DFT results

r2SCAN gives Zr2Se in P6_3/mmc, #194 a density of states N(E) averaged over approximately E_F ± 0.2 eV of 0.520 states/eV per atom, a direction-averaged ω_p of 1.867 eV, a bare in-plane plasma frequency ω_p,ab of 1.994 eV, a Drude ħω_p (c-axis component) of 1.584 eV, a (ρλ)_avg over directions of 36.39 10⁻¹⁶ Ω m² and a (ρλ)_ab of 33.67 10⁻¹⁶ Ω m².
HSE06+BSE gives wurtzite BeS in P63mc (+1% biaxial strain in the (0001) plane) a BSE refractive index at 589 nm of 2.483.
HSE06 predicts that Al5Ru in Pmmm, #47 (remark: without LO-TO splitting) has a highest-frequency Γ mode without LO–TO splitting of 439 1/cm.
LDA predicts that chalcopyrite zinc tin arsenide (-1% biaxial strain parallel to (001)) (remark: without LO-TO splitting) has a highest-frequency Γ mode without LO–TO splitting of 257 1/cm.
SCAN gives SnFeMnNb in F-43m, #216 a formation energy per atom of -0.01 eV atom⁻¹.
r2SCAN predicts that Y3CuO6 in P2/m has a directionally averaged hole effective mass (harmonic mean) of 1.210 m₀ and a Γ-point frequency of the computational cell's topmost phonon branch of 671.4 1/cm.
GFN1-xTB (tight binding) predicts that ZrSi4C5 in I-4 (remark: without LO-TO splitting) has a highest-frequency Γ mode without LO–TO splitting of 717 1/cm.
HLE16 predicts that Ba4SbSe2Br in I4/mmm, #139 has a mean electronic dielectric constant ε_∞ of 4.740 and a n_avg (long-wavelength limit, mean over directions) of 2.177.
HSE06+D3(BJ) gives VNbMgO2F8 in Cm, #8 (uniaxial strain ∥ [100]: +2.4%) a lowest q = 0 optical phonon frequency ν_opt (minus sign if imaginary) of 52.07 1/cm.
PBEsol predicts that GaKMg2S4 in I-42m, #121 has a G_VRH of 16.58 GPa, a VRH Young's modulus of 43.84 GPa, a stiffness matrix element C11 of 103.2 GPa, a stiffness matrix element C12 of 45.79 GPa and a stiffness matrix element C13 of 34.79 GPa.
HSE06 gives In3Au2Sb in P-4m2, #115 a density of states N(E) averaged over approximately E_F ± 0.2 eV of 0.310 states/eV per atom.
r2SCAN gives Sn2ZrCaO7 in C2, #5 (remark: without LO-TO splitting) a highest-frequency Γ mode without LO–TO splitting of 842 1/cm.
PET-OMAD-S (machine-learned potential) gives SnCdCu2Se2Te2 in Fmm2, #42 a formation energy per atom of -0.23 eV atom⁻¹.
PBEsol+SOC gives AuNiPt8 in P4/m, #83 a density of states N(E) averaged over approximately E_F ± 0.4 eV of 1.417 states/eV per atom and a maximum local spin moment of 0.005 Bohr magnetons.
r2SCAN gives Na2ScSbS4 in P2/m a mass density of 3.296 g/cm^3, a ⟨d_NN⟩ of 2.701 Å, a unit-cell edge length a of 6.762 Å, a b of 3.856 Å, a lattice parameter c of 6.948 Å and a β (conventional cell) of 108.5 deg.
HSE06 predicts that ScLaCa2 in P4mm, #99 has a compression modulus of 24 GPa.